DFT results

When Ni on a lattice site in Si (charge +1, spin 1/2, about C3v symmetry, nucleus: Si with 1 Ni at 2.28 Å and 3 Si at 2.36 Å, 2.28 Å from the atom with the most spin) is calculated with r²SCAN on HSE06 geometries (remark: sensitive to the k-mesh), the local spin population from Voronoi analysis is 0.200 electrons.
We ran B2GP-PLYP-D3(BJ)//ωB97X-D3(BJ) on gaseous GeBr2 (name: dibromogermylene) and found that its vertical ionization energy is 9.83 eV.
We ran PBE0-D3(BJ)//ωB97X-D3(BJ) on the gas-phase ion-pair formation e⁻ + Ni(CO)3(N2) → Ni(CO)3⁻ + N2⁺ + e⁻ (remark: not checked against measurements) and found that its thermochemical reaction threshold ΔE(0 K) is 14.80 eV.
When the gas-phase reaction SnCl4(NH3) → SnCl4 + NH3 is calculated with CCSD(T)//PBE0-D3(BJ) (remark: not checked against measurements), the bond strength as the dissociation enthalpy at T = 298 K is 57.2 kJ mol⁻¹.
When the bond scission of adsorbed BCl3 that gives BCl2* and Cl* on molybdenum (321) is calculated with RPBE//rev-vdW-DF2 (remark: a reactant or product has no intact minimum), the activation energy from the adsorbed reactant is 0.04 eV and the energy of the activated complex relative to the reactant in the gas phase is -1.26 eV.
We ran r²SCAN-D4//ωB97X-D3(BJ) on gaseous TiCpMe3 (name: (cyclopentadienyl)trimethyltitanium) (remark: not checked against measurements) and found that its vertical ionization energy is 8.53 eV, its IP_ad (cation rearranges during geometry optimization) is 6.49 eV, its vertical EA is 0.08 eV, its electron affinity (adiabatic) is 0.52 eV and its anion vertical detachment energy is 0.80 eV.
We ran r²SCAN-D4//ωB97X-D3(BJ) on the gas-phase ion-pair formation e⁻ + SnMe3(OAc) → SnMe3⁺ + OAc⁻ + e⁻ (remark: not checked against measurements) and found that its thermochemical reaction threshold ΔE(0 K) is 7.30 eV.
When the Σ31 (651)[-111] symmetric tilt grain boundary in CsCl-type IrAl is calculated with PBEsol + Landauer transport (remark: the same calculation in r2SCAN missed its lab check on pure metals' clean boundaries; may not be converged), the RA is 5.82 fΩ m², the mean electron reflection probability is 65.4 % and the G/A (Landauer) is 0.1125 ×10¹⁵ S/m².